DFT results

## hydroxylated m-HfO2 (-111) bearing 2.3 on-top and 2.3 bridge-bonded OH/nm², after replacement of OH by F at 4.6/nm², one impact of a neutral 50 eV Ar atom, incidence normal to the surface, impact site 0.1 Å from the uppermost Hf atom, passing 1.88 Å from F sitting 0.6 Å above the top and 0.10 Å from Hf sitting 0.4 Å below the top, target at 0 K, taken at the strongest force on the projectile
RPBE on r2SCAN geometries results
remark: not checked against measurements; the pseudopotentials make the closest collision's repulsion too high; one trajectory, not a mean
relative potential energy (reference: substrate at rest, projectile far from the surface): 42.43 eV

## Si(111) bearing one H on each top Si atom, 5.2 per nm² of these then exchanged for F, one impact of a neutral 25 eV Ar atom, incident along the surface normal, on a trajectory passing 1.28 Å from the F atom 1.6 Å above the top and 1.25 Å from the Si atom 0.1 Å below the top, substrate at 0 K, at the moment of maximum force on the projectile
PBEsol on r2SCAN geometries results
remark: not checked against measurements; one trajectory, not a mean
relative potential energy (reference: substrate at rest, projectile far from the surface): 4.35 eV

## bare W(110), one impact of a neutral 75 eV Ar atom, incident along the normal, aimed at a point 0.1 Å from the middle of the widest gap between the top atoms, on a line that passes 1.57 Å from W at the top and 1.73 Å from W at the top, slab at 0 K, at the moment of the greatest force on the projectile
RPBE on r2SCAN geometries results
remark: not checked against measurements; one trajectory, not a mean
relative potential energy (reference: substrate at rest, projectile far from the surface): 52.77 eV

## SiO2 α-quartz (0001) surface with 9.7 geminal SiOH per square nanometre after addition of 5.6 HCl per square nanometre, one impact of a neutral 25 eV Ar atom, incident along the normal, on a line that passes 1.41 Å from Cl 2.6 Å above the top and 1.92 Å from H 2.7 Å above the top, slab at 0 K, at the moment of the greatest force on the projectile
PBEsol on r2SCAN geometries results
remark: not checked against measurements; one trajectory, not a mean
relative potential energy (reference: substrate at rest, projectile far from the surface): 5.35 eV

## Cl-terminated Si0.5Ge0.5(100)-(2×1) (one Cl per dimer atom), one impact of a neutral 50 eV Ar atom, incident at 75° from the normal, on a line that passes 1.96 Å from Cl 2.0 Å above the top and 1.78 Å from Cl 1.9 Å above the top, slab at 0 K, at the moment of the greatest force on the projectile
r2SCAN+rVV10 on r2SCAN geometries results
remark: not checked against measurements; one trajectory, not a mean
relative potential energy (reference: substrate at rest, projectile far from the surface): 2.78 eV

## free monolayer of h-BN, one impact of a neutral 50 eV Ar atom, incident at 30° from the normal, on a line that passes 1.61 Å from B at the top and 0.39 Å from N at the top, slab at 0 K, at the moment of the greatest force on the projectile
DFT-r2SCAN results
remark: not checked against measurements; one trajectory, not a mean
relative potential energy (reference: substrate at rest, projectile far from the surface): 16.55 eV

## Mo(110) covered by a half-monolayer O adlayer in threefold hollows, (2×1) periodicity, one impact of a neutral 15 eV Ar atom, normal incidence, aimed 0.1 Å from the highest atom (O), path passing 0.10 Å from O 1.1 Å above the top and 1.65 Å from Mo at the top, slab at 0 K, at peak force on the projectile
RPBE on r2SCAN geometries results
remark: not checked against measurements; one trajectory, not a mean
relative potential energy (reference: substrate at rest, projectile far from the surface): 7.45 eV

## bare (100)-oriented TiN surface, one impact of a neutral 5 eV Cl atom, incident along the normal, aimed at a point 0.1 Å from the highest Ti atom, on a line that passes 0.10 Å from Ti 0.2 Å below the top and 0.10 Å from N 2.2 Å below the top, slab at 0 K, at the moment of the greatest force on the projectile
r2SCAN+rVV10 on r2SCAN geometries results
remark: not checked against measurements; one trajectory, not a mean
relative potential energy (reference: substrate at rest, projectile far from the surface): 3.01 eV